Computed values

We ran DFT-PBEsol on monoclinic violet tungsten oxide and found that its spin moment of W is 0.00 μB. We ran DFT (LDA) on tungsten tetrachloride (space group C2/m) and found that its spin moment of W is 0.00 μB. When W10O29 (space group P2/m) is calculated with SCAN, the spin moment of W is 0.00 μB. We ran revPBE on monoclinic tungsten dioxide and found that its spin moment of W is 0.00 μB.